Calculated properties

Calculations on the O interstitial near the amorphous Al2O3/monolayer MoS2 interface (5.5 Å into the amorphous Al2O3 from interface 1, bonded to 2 Al + 1 O at charge +1, bonded to 3 Al at charge -2) with r²SCAN+rVV10 (remark: one site in one model; a metastable level in HSE06; the glass itself may hold the carrier; its depth differs with its charge; the same calculation in HSE06 missed its lab check) yield a transition level above valence band of monolayer MoS2 (0/-1) of 0.73 eV.

With HISS, we obtain for an S vacancy with added F near the interface of h-BN on monolayer MoS2 (1.5 Å into the monolayer MoS2 from interface 1) (remark: one site in one model; one charge is only metastable; includes a wider rearrangement of the stack; the same calculation in HSE06 missed its lab check) a transition level above valence band of monolayer MoS2 (0/-1) of 2.21 eV.

Calculations on the O interstitial near the amorphous HfO2/monolayer MoS2 interface (0.1 Å into the monolayer MoS2 from interface 2, bonded to 3 Hf at charge +2, bonded to 3 Hf at charge -2) with HSE06+D3(BJ) (remark: one site in one model; a metastable level; the defect moves or rebonds away from this site; its depth differs with its charge; this method missed its lab check) yield a transition level above valence band of monolayer MoS2 (-1/-2) of 1.13 eV, a transition level below conduction band of monolayer MoS2 (-1/-2) of 0.99 eV, a transition level above valence band of amorphous HfO2 (-1/-2) of 2.03 eV and a transition level below conduction band of amorphous HfO2 (-1/-2) of 3.52 eV.

Calculations on the H interstitial near the amorphous SiO2/monolayer MoS2 interface (0.4 Å into the monolayer MoS2 from interface 2, bonded to 1 O at charge +1, bonded to 1 S at charge -1) with r²SCAN+rVV10 (remark: one site in one model; the same calculation in HSE06 missed its lab check) yield a transition level above valence band of monolayer MoS2 (+1/-1) of 1.71 eV.